compound	system	method	remark	result
the gas-phase dissociative ionization e⁻ + SiFBrI2 → SiBrI2 + F⁺ + 2 e⁻	-	PBE0-D3(BJ)//ωB97X-D3(BJ)	not checked against measurements	thermodynamic threshold (T = 0 K) 23.38 eV
substitutional Br at a lattice site 3.9 Å below the stepped Ru(10-15) surface	-	rev-vdW-DF2	-	vertical position of Br above the clean surface's outermost atoms -4.07 Å; off-centre displacement of the bromine atom 0.21 Å; shortest d(Br–Ru) 2.53 Å; net Bader charge of Br -0.20 e; maximum host-atom displacement 0.16 Å
bare TiC(100) slab	HfCl4 adsorbed on a full inhibitor layer of butanethiol (bound by BuSH → C4H9S* + H*; 2.5 per nm²), less one molecule per cell,, slab cell with a surface area of 1.21 nm²	optB88-vdW//r²SCAN+rVV10	not checked against measurements	non-dissociative adsorption energy (negative if bound) -2.86 eV
Hf0.5Zr0.5O2 in the tetragonal P42/nmc structure with Sm replacing 18.8% of the cations, charge-balanced by vacancies on 4.69% of the O sites	zero stress, one Hf13Zr13Sm6O61 special quasirandom structure (SQS)	r2SCAN meta-GGA	the same calculation in r2SCAN+rVV10 missed its lab check; the tetragonal cell is distorted, and is tetragonal only on average; nearer to cubic than to tetragonal	mean static dielectric constant at fixed strain 32.6; lowest principal static κ at fixed strain 27.7; intermediate principal value of the clamped static dielectric tensor 33.1; highest principal static k value at fixed strain 37.1